First-principles data

According to DFT-PBEsol, CaAuSi (space group P4/nmm) (in the CaRhSi lattice) has a resistivity times mean free path, ρλ (along c) of 31.24 10⁻¹⁶ Ω m².
According to DFT-PBEsol, Hf2Ge (space group I4/mcm) has a resistivity times mean free path, ρλ (along c) of 10.27 10⁻¹⁶ Ω m².